RPBE run on Zn at the Σ5 (310)[001] symmetric tilt grain boundary in bcc Mo, one solute atom per 0.78 nm² (remark: only its sign in r2SCAN was checked against measurements) finished: Rice-Wang embrittlement energy per solute atom, signed negative for embrittlers and positive for cohesion enhancers, solute at its lowest-energy site on either fracture surface = -1.41 eV
RPBE run on aluminum at the Σ17 (410)[001] symmetric tilt boundary in face-centered cubic copper, 1 solute atom per 0.79 nm² (remark: only its sign in r2SCAN was checked against measurements) finished: Rice-Wang change in cleavage work per impurity atom (negative when embrittling), impurity left in place on cleavage = 0.14 eV